HSE06 hybrid DFT run on an O vacancy near the interface of amorphous HfO2 on amorphous In3GaZn2O8, 2.9 Å into the amorphous In3GaZn2O8 from interface 1, at a site bonded to 2 Ga + 2 In (remark: one site in one model; a charge may be bound only by the small cell; this method missed its lab check) finished: isotropic 115In hyperfine parameter at the most spin-polarized atom in charge state +1 = 4040.0 MHz
HSE06 hybrid DFT run on near-interfacial H_i defect in an a-SiO₂/a-InGaZnO₄ stack, 1.9 Å from interface 2 in a-InGaZnO₄, bonded to 1 O for q = +1 and to 1 Zn for q = -1 (remark: one site in one model; the H stays a proton, with its electrons on the stack's own atoms; this method missed its lab check) finished: isotropic 115In hyperfine parameter at the most spin-polarized atom in charge state 0 = 4681.2 MHz
HSE06 hybrid DFT run on an O vacancy near the interface of amorphous HfO2 on amorphous InGaZnO4, 0.7 Å into the amorphous InGaZnO4 from interface 1, at a site bonded to 1 Hf + 1 In + 1 Zn (remark: one site in one model; this method missed its lab check) finished: isotropic 115In hyperfine parameter at the most spin-polarized atom in charge state +1 = 3367.6 MHz
HSE06 hybrid DFT run on near-interfacial V_O in an amorphous Al₂O₃/InGaZn₄O₇ bilayer, both layers amorphous, z = 6.7 Å into a-InGaZn₄O₇ (z = 0 at interface 2), bonding neighbors: 1 Ga, 1 In, 1 Zn (remark: one site in one model; this method missed its lab check) finished: isotropic 115In hyperfine parameter at the most spin-polarized atom in charge state +1 = 4821.1 MHz